First-principles data

Within r2SCAN-L, Sr₂TeH₂ [No. 139] is found to have a harmonic average of the effective mass of holes over crystal directions of 0.688 m_0. BaPdInGa [No. 160] was studied in DFT (PBEsol), where its Debye temperature from elastic constants equals 198.8 K. Within HSE06+D3, Al₂S₂ClBr [No. 8] (+2.4% biaxial (010) strain at constant perpendicular cell length) is found to have a calculated Eg (direct) of 4.450 eV, a strain energy of 1.279 meV atom⁻¹ and an average of the two in-plane principal stresses (tension taken as positive) of 0.331 GPa. Within DFT-LDA, calcium dioxide [No. 71] (-2.25% biaxial strain parallel to (100)) is found to have an atomic volume of 12 Å³ per atom. Within PET-OMAD-S (machine-learned potential), BaMgPd₂Zn₂ [No. 164] (remark: without LO-TO splitting) is found to have a maximum zone-center phonon frequency (no LO-TO splitting) of 241 cm^-1. Sr₇CaAs₄ [No. 160] was studied in PET-MAD-S 1.6 (machine-learned potential), where its G_VRH equals 16.07 GPa, its Hill-averaged Young's modulus equals 39.34 GPa, its C11 equals 50.72 GPa, its C12 equals 17.58 GPa, its C13 equals 7.75 GPa and its C33 equals 47.35 GPa. Within MACE-MPA-0 (machine-learned potential), Al₂Hf₂O₇ [No. 12] is found to have a formation energy from the elements of -3.3 eV per atom. VIr3 [Pm-3m] was studied in DFT (r2SCAN), where its formation energy from the elements equals -0.5 eV per atom. Pb₂Sb₂O₄BrCl [No. 38] ([001] axis strained uniaxially by -0.8%) was studied in BEEF-vdW, where its calculated electronic band gap equals 2.0 eV. Within DFT (r2SCAN), Sc₂ZnSnO₆ [No. 146] is found to have an a of 5.305 Å, a c-axis lattice parameter of 14.27 Å, a ρ of 5.300 g/cm3, an avg. NN distance rNN of 2.035 Å, a shortest Sn–X distance (X in the first shell) of 2.029 Å and a longest Sn–neighbour distance in the first coordination sphere of 2.134 Å. AgCu₂Sn [No. 38] was studied in hybrid DFT (HSE06), where its formation energy from the elements equals 0.0 eV per atom. Within DFT-LDA, Ba₂OsBiO₆ [No. 148] ([1-100] axis strained uniaxially by -1.5%) (remark: not the ground state) is found to have a total magnetic moment per atom of 0.3 μB per atom.